Computed values

Compound	Symmetry	System	Method	Remark	Result
Ga8 Mg2 Ni1	Cmmm	substitutional aluminum on the gallium site (Al_Ga) (site 2 of 3), site fraction 1/24	r2SCAN+SOC	doubtful: it includes the strain energy of another functional's geometry	substitution energy 0.0 eV
Co2 Fe3 Mn2	C2/m	-	DFT (PBEsol)	-	net magnetic moment 1.7 μB/atom
Fe2 Ni5	C2/c	-	HSE06 hybrid DFT	-	calculated band gap 0.0 eV
ordered Hf0.25Zr0.25Ti0.5N	P4/mmm	-	r2SCAN meta-GGA	-	lattice constant a 3.130 Å; lattice constant c 8.820 Å
Ag1 Cd1 Cs1 Te2	I-4m2	substitutional bismuth on the tellurium site (Bi_Te), 25% Bi substitution	HSE06 hybrid DFT	-	calculated widest gap near the Fermi level 1.046 eV; calculated gap between filled and empty levels 0.000 eV
Fe1 Ga4 Rh5	P4/mmm	-	DFT (PBEsol)	without LO-TO splitting	highest zone-center phonon frequency 250 cm-1
Cu1 Rh1 Sn1 Ti1	F-43m	neutral antisite titanium on the copper sublattice (Ti_Cu), vs. pure elements, 32 atoms/cell	rev-vdW-DF2	doubtful: it includes the strain energy of another functional's geometry	formation energy -0.3 eV
Ca2LaFeO6	R-3	Co substituting for Fe, 1 in 4	DFT (PBEsol)	not the ground state	substitution energy 1.8 eV
Ni4 Pd1	I4/m	-	HSE06 hybrid DFT	doubtful: it includes the strain energy of another functional's geometry	formation energy -0.1 eV/atom
N1 Zn1 Zr2	Cmcm	(100) facet, 4.9 Å slab	HSE06 hybrid DFT	-	calculated band gap 0.0 eV
ZrGa2-type TiAl2	-	substitutional ruthenium on the aluminum site (Ru_Al) (site 1 of 3), 6.25% Ru substitution	optB88-vdW	-	density of states within about 0.4 eV of the Fermi level 0.583 states/eV per atom
Rh2CuAl8	C2/m	-	DFT-LDA	-	calculated band gap 0.0 eV
ordered Sc0.2In0.4Al0.2Ga0.2N	Cm	-	PET-MAD-S 1.6+D3(BJ) (machine-learned potential)	-	shear modulus (Hill average) 70.19 GPa; Young's modulus (Hill average) 184.0 GPa; highest zone-centre vibration of the computed cell 708.1 cm⁻¹; energy of mixing from ScIn2Ga2N5 and ScIn2Al2N5 in the Cm structure 1.583 meV/atom; Poisson's ratio (Hill average) 0.310; longitudinal speed of sound in a polycrystal 6.786 km/s
Ta15 W1	Pm-3m	substitutional niobium on the tantalum site (Nb_Ta) (site 1 of 4), site fraction 1/30	HSEsol	-	density of states within about 0.4 eV of the Fermi level 1.018 states/eV per atom
Rh4Pt5	I4/mmm	(100) surface, 8.2 Å film	TASK	-	density of states within about 0.2 eV of the Fermi level 1.712 states/eV per atom
O9 Ru1 Sr3 Zr2	P4/mmm	substitutional yttrium on the strontium site (Y_Sr) (site 1 of 2), site fraction 1/6	DFT (PBEsol)	doubtful	net spin moment of the cell 3.003 μB